First-principles data

r²SCAN+D3(BJ)-ATM predicts that BaSrO4 (Pmmn) (2 + 2 superlattice) has a heat of formation of -2.07 eV atom⁻¹.

r²SCAN gives Fe3Si (Fm-3m, #225) (-2.4% [001] uniaxial strain) a theoretical density of 7.305 g/cm3, an average nearest-neighbor distance of 2.436 Å, a shortest Si–X distance (X in the first shell) of 2.436 Å, a longest Si bond length in the first coordination shell of 2.436 Å and a mean ε_trans of 1.184 %. Experimentally, unstrained Fe3Si (D0_3, Fm-3m) has a density of 7.25 g/cm³ (from lattice parameters).

PBEsol gives CsLiCdO2 (C2/m, #12) (remark: without LO-TO splitting) an ω_max(Γ) of 488 cm-1.

r²SCAN+D3(BJ) gives ZnN6 (P21/c) (+2% biaxial strain in the (001) plane) (remark: without LO-TO splitting) an ω_max(Γ) of 2272 cm-1.